Task: estimate the r2SCAN+rVV10 result for rutile TiO2 with 2 Ti replaced by Lu and 1 oxygen vacancy in a supercell of 12 formula units (unstressed, most stable arrangement identified, Pm space group) (remark: not checked against measurements; the rutile cell can't hold a distortion that may lower it).
Answer: mean bond length of Lu 2.169 Å, shortest bond of Lu 2.133 Å, effective coordination number of Lu 6, largest displacement of Lu from its ideal site 0.14 Å, mean bond length of Ti 1.922 Å and shortest bond of Ti 1.744 Å